Calculated properties

Formula & Functional & Remark & Energy relative to the Cccm phase [meV/atom] \\
\hline
hcp tantalum & HSE & doubtful: it includes the strain energy of another functional's geometry & 240.0 \\